1. BaPd5Bi2 (space group Immm, orthorhombic): DFT-r2SCAN average net Bader charge per Ba atom 1.29 e, average net Bader charge per Pd atom -0.37 e, average net Bader charge per Bi atom 0.28 e